When Ag2CrTi2S6 (No. 12) is calculated with HSE06, the theoretical smallest direct band-gap energy Eg,dir is 1.15 eV.